Computed values

trigonal Bi4P2S3 [P-3m1, No. 164], cell parameters taken from Bi4As2S3 | sX-LDA | calculated band gap: 0.71 eV
Sc3TiIn4 [I4/mmm], on the lattice of LuSc3In4 | r2SCAN meta-GGA | DOS near EF (about ±0.2 eV): 0.538 states/eV per atom | spin polarization around the Fermi energy: 36.17 %
tetragonal AuCu2VSe4 [P-42m, No. 111] | DFT (PBEsol) (remark: doubtful) | static dielectric constant ε0: 9.9
rhombohedral MnS2 [R-3m, No. 166] | vdW-DF-cx | lowest zone-centre optic mode frequency (negative when imaginary): 250.5 cm-1
trigonal SnB2O3F2 [P31m, No. 157] | r2SCAN meta-GGA | hole effective mass (harmonic mean over directions): 1.540 m_e
cubic ScAg5 [F-43m, No. 216] | HSE06 hybrid DFT | formation energy per atom: -0.04 eV per atom
rhombohedral AuGeAs [R3m, No. 160] | DFT (PBEsol) | formation energy per atom: 0.06 eV per atom
monoclinic Pd5Al [C2/m, No. 12] | RPA@r²SCAN | formation energy per atom: -0.47 eV per atom
rhombohedral Mg2CdZnO4 [R-3m, No. 166], +3% [0001] uniaxial strain, lateral dimensions fixed | HSE06 hybrid DFT | calculated band gap: 3.16 eV
alpha-Zr [P63/mmc], +4.5% shear strain between [11-20] and [0001] | r2SCAN meta-GGA | DOS near EF (about ±0.2 eV): 0.908 states/eV per atom | avg. Fermi velocity vF: 3.438 10⁵ m/s | directionally averaged bare plasma frequency: 4.025 eV | bulk resistivity × MFP, directional mean: 13.92 10⁻¹⁶ Ω m² | energy difference ΔE with respect to the unstrained lattice: 4.368 meV per atom | shear stress τ: 1.367 GPa
monoclinic CH2ClF [P21, No. 4], at p = 1 GPa | r2SCAN meta-GGA | calculated lowest direct bandgap: 6.866 eV
trigonal CsPbO6I [P312, No. 149] | DFT-LDA | calculated band gap: 1.58 eV
TaNb3C4 [Pm-3m] | DFT (PBEsol) | lowest zone-centre optic mode frequency (negative when imaginary): 171.6 cm-1
Li2MgSnSe4 [P2/m] | PET-OMAD-S+D3(BJ) (machine-learned potential) | bulk modulus: 49 GPa
tetragonal Pb4CGe3 [P-4m2, No. 115], under biaxial strain of +1.5% in the (001) plane | DFT (PBEsol) | lowest zone-centre optic mode frequency (negative when imaginary): 24.40 cm-1
L12 Pt3Sn [Pm-3m, No. 221], under biaxial strain of +1% in the (001) plane | DFT (PBEsol) | DOS near EF (about ±0.2 eV): 0.304 states/eV per atom | avg. Fermi velocity vF: 3.162 10⁵ m/s | energy difference ΔE with respect to the unstrained lattice: 2.485 meV per atom | mean in-plane stress σ∥ (positive = tensile): 2.350 GPa